ThFeCH (P4_2/mmc, no. 131), double counting: fixed, bands: r2scan, kelvin: 600 by r2SCAN+DMFT at 600 K with a fixed double counting, paramagnetic → paramagnet's gap by DMFT 0.0 eV, paramagnet's largest lasting local moment along one axis by DMFT 0.64 μB, largest instantaneous local moment along one axis by DMFT 1.86 μB
intermetallic Ti2V (P-3m1, no. 164) by PBEsol+DMFT at 600 K with a fixed double counting → magnetic ions' share of the states at the poorer edge of the gap by DMFT, taken as 0 if there is no gap or a wide band sets it 0.00 %
MnFeB (C2/m), (010) surface by r2SCAN → surface energy 2.68 J/m²
ZrTaV2Se6 (C2/m) by r2SCAN+rVV10 → density 7.24 g/cm³, energy above competing phases 305 meV/atom, cohesive energy 4.93 eV/atom, states at Fermi level 0.39 per eV per atom
Mg2RuO4 (Imma) by r2SCAN → energy of formation -2.18 eV per atom
scandium zirconium nitride (Sc4ZrN2) (R3m, no. 160) by r2SCAN → density 4.18 g/cm³, energy above competing phases 39 meV/atom, cohesive energy 5.71 eV/atom, states at Fermi level 0.45 per eV per atom
aluminum tantalum nitride (AlTa3N6) (P2_1/m, no. 11) by r2SCAN → energy of formation -1.09 eV per atom
Al2GeO5 (Pnnm, no. 58) by r2SCAN+U → density 3.80 g/cm³
intermetallic FeRhAl2(103) (P4/mmm, no. 123) by PBEsol → surface energy 2.48 J/m²
intermetallic Nb2FeCo (C2/m, no. 12) by r2SCAN → density 8.63 g/cm³, energy above competing phases 56 meV/atom, cohesive energy 5.62 eV/atom, states at Fermi level 0.85 per eV per atom
Al2Fe2Ba2Li4As5P (Pmm2, no. 25) by r2SCAN → energy of formation -0.85 eV per atom
Ta2TiSi2N6 (R-3m, no. 166) by r2SCAN → energy of formation -1.38 eV per atom
intermetallic Zr3Ti2Mn3 (R3m, no. 160) by r2SCAN → net moment 0.00 μB per atom
zirconium oxide (Zr3O) (R-3m, no. 166) by PBEsol → net moment 0.00 μB per atom
potassium nickel arsenide (K2NiAs2) (Cmcm, no. 63) by r2SCAN+rVV10 → net moment 0.00 μB per atom
TcCrLaSrO6 (P2_1, no. 4) by r2SCAN+U with spin-orbit coupling → canting angle 0.83 °, weak moment per magnetic atom 0.041 μB
CuZr2O5 (C2) by r2SCAN → energy of formation -2.94 eV per atom
MnCoZn4Ge3Te9(40-1) (Cm, no. 8) by r2SCAN (remark: may be polar) → surface energy 0.39 J/m²
gallium hafnium oxide (GaHf2O4) (P1, no. 1) by r2SCAN → density 9.17 g/cm³, energy above competing phases 95 meV/atom, cohesive energy 7.01 eV/atom, states at Fermi level 0.05 per eV per atom
iron indium oxide (Fe2InO4) (Cm, no. 8) by r2SCAN+U → calculated band gap 0.70 eV
Mn2CoB (C2/m) by r2SCAN → shear modulus 95 GPa, Young's modulus 231 GPa
scandium indium oxide (Sc4In2O9) (P-3c1, no. 165), (01-11) surface by r2SCAN → surface energy 1.62 J/m²
Ga2C3N6 (R-3c, no. 167) by r2SCAN+rVV10 → net moment 0.00 μB per atom
NiTi2V2N3 (P-3m1) by r2SCAN → density 6.15 g/cm³, energy above competing phases 206 meV/atom, cohesive energy 5.91 eV/atom, states at Fermi level 0.73 per eV per atom